TiSe2S (space group P21/m), carriers: both
functional: HSE06 with spin-orbit coupling where it matters, over all directions
electron band mass: 0.32 m_0

beta-In2Se3 (space group R-3m)
functional: HSE06 with spin-orbit coupling where it matters, over all directions
electron band mass: 0.36 m_0
experiment: In2Se3 (phase not stated): electron mass = 0.24 m_e

NaSr2SbO (space group P4/mmm), carriers: both
functional: HSE06 with spin-orbit coupling where it matters, over all directions
electron band mass: 0.21 m_0

Ba3MgCd5As6 (space group I-4m2), carriers: both
functional: HSE06 with spin-orbit coupling where it matters, over all directions
electron band mass: 0.31 m_0

RbNaNb2Se4 (space group P6_3/mmc), carriers: electrons
functional: HSE06 with spin-orbit coupling where it matters, over all directions
electron band mass: 0.77 m_0

NaAgGaAlO4 (space group P21)
functional: r2SCAN+rVV10, without spin-orbit coupling, over all directions
electron band mass: 0.39 m_0

HgBeTe2 (space group I-42d), carriers: both
functional: HSE06 with spin-orbit coupling where it matters
electron band mass: 0.19 m_0

magnesium arsenide (space group Fdd2), carriers: both
functional: HSE06 with spin-orbit coupling where it matters, over all directions
electron band mass: 0.41 m_0

Ge6As2P6Se3 (space group P31m), carriers: electrons
functional: HSE06 with spin-orbit coupling where it matters, over all directions
electron band mass: 0.41 m_0

InGeSe (space group R-3m)
functional: HSE06 with spin-orbit coupling where it matters, over all directions
electron band mass: 0.08 m_0

WTeSe (space group P63mc)
functional: r2SCAN+rVV10, without spin-orbit coupling, over all directions
electron band mass: 0.50 m_0

Fe2HfGe (space group Fm-3m)
functional: r2SCAN+rVV10, without spin-orbit coupling, over all directions
electron band mass: 1.76 m_0

K2NbSbO6 (space group Fm-3m), carriers: electrons
functional: HSE06 with spin-orbit coupling where it matters, over all directions
electron band mass: 0.35 m_0

Ge4CO6 (space group F-43m)
functional: r2SCAN, without spin-orbit coupling, over all directions
electron band mass: 0.39 m_0

orthorhombic antimony triselenide (space group Pnma), carriers: electrons
functional: HSE06 without spin-orbit coupling, over all directions
electron band mass: 0.38 m_0
experiment: electron mass = 2.2 m_e

Bi2CoMnO6 (space group P21/c)
functional: r2SCAN+U, without spin-orbit coupling, over all directions
electron band mass: 0.73 m_0

TlPbF3 (space group Pm-3m)
functional: HSE06 with spin-orbit coupling where it matters
electron band mass: 0.92 m_0

magnesium selenate (space group Cmcm)
functional: r2SCAN
electron band mass: 0.52 m_0

Pb7Bi4Se13 (space group C2/m)
functional: HSE06 with spin-orbit coupling where it matters, over all directions
electron band mass: 0.16 m_0

HgCdAsBr (space group P2/m)
functional: r2SCAN+rVV10
electron band mass: 0.19 m_0

CuPS (space group P31), carriers: electrons
functional: HSE06 with spin-orbit coupling where it matters, over all directions
electron band mass: 0.55 m_0

ZrTeSe2 (space group P2_1/m), carriers: both
functional: HSE06 with spin-orbit coupling where it matters
electron band mass: 0.23 m_0

Ba2ZnS3 (space group Pnma)
functional: r2SCAN, without spin-orbit coupling, over all directions
electron band mass: 0.59 m_0